Simulation summary

DD-r2SCAN predicts that a substitutional Pt dopant in Si (total spin moment of 1 μB in the +1 charge state and 0 μB in the 0 charge state) (remark: the spin is unsure; other motions may carry the capture; the carrier changes its orbital on the way; such barriers missed their lab check, and real ones can be far lower) has a Marcus capture barrier (electron capture at charge +1) of 0.65 eV.

B2GP-PLYP-D3(BJ)//ωB97X-D3(BJ) gives the gas-phase dissociative electron attachment e⁻ + MoCl3I → MoCl3 + I⁻ (remark: not checked against measurements) a thermochemical threshold energy at 0 K of -0.55 eV.

ωB97X-D3(BJ) gives gaseous AlCl2(dmae) (name: dichloro(2-dimethylaminoethoxo)aluminium) a largest Cl-Al-N angle of 108 degrees, a smallest Cl-Al-O angle of 117 degrees, a largest Cl-Al-O angle of 119 degrees and a N-Al-O angle of 90 degrees.

PBEsol on r2SCAN+rVV10 geometries gives an unsupported (001) nanosheet comprising 6 cationic layers of orthorhombic Pca21-ZrO2 (polar axis ∥ c, 1 (O → 2 Cl)/27 Å² on each face, +/− faces defined by as-cut P) (remark: not checked against measurements; the film left that phase as it relaxed, and what it became depends on the search) an excess energy per surface area (mean of both faces, relative to the crystal and free HCl and H2O at 0 K) of 0.882 J/m², an energy relative to the bulk monoclinic (P21/c) phase and free HCl and H2O at 0 K of 297.1 meV per cation and a vacuum level at the polarization's positive face minus that at its negative face of -0.01 eV.

LAK on r2SCAN geometries gives a Zn atom (bonded to 4 O; 3.06 Å from the defect) at an O vacancy (charge +2; the missing O was bonded to 2 In and 2 Zn; nearest metals Zn at 2.3 Å, In at 2.5 Å, Zn at 3.1 Å, Ga at 3.3 Å and In at 3.3 Å) in amorphous InGaZnO4 of low density (5.24 g/cm³) (remark: such values missed their lab check; a learned potential made the glass) a quadrupole coupling C_Q of ⁶⁷Zn of -33.1 MHz.

r2SCAN+rVV10 gives the reaction [CH3O3S]* + MoO2Cl2 → Cl* + [CH3O3S]MoO2Cl* at a full inhibitor layer of methanesulfonic acid (bound by MeSO3H → CH3SO3* + ½ H2; 5.9 per nm²) on clean Mo(110) (1.54 nm² surface unit cell) (remark: not checked against measurements; the top may be a constrained point on the way into the layer) a transition-state energy (relative to the separated reactants) of 0.91 eV and an activation barrier (from the adsorbed state) of 1.87 eV.

rev-vdW-DF2 with spin-orbit coupling predicts that 5-layer MoS2 with AbA CaC AcA CbC BcB stacking (anion positions in capital letters, lowest atomic plane first) (remark: not checked against measurements) has a conduction band minimum relative to the vacuum above (at 0.53 of the way from Γ to K) of -4.643 eV, a share of the conduction band minimum on layer 1 from the bottom of 6 %, a share of the conduction band minimum on layer 2 from the bottom of 26 %, a share of the conduction band minimum on layer 3 from the bottom of 43 %, a share of the conduction band minimum on layer 4 from the bottom of 20 % and a share of the conduction band minimum on layer 5 from the bottom of 6 %.

scalar-relativistic CCSD(T) gives an isolated pair of neutral Cu and Tc atoms (lowest electronic state found, spin-unrestricted) (remark: unlike r2SCAN's) a net number of unpaired spins (0.5 Å apart) of 0.00.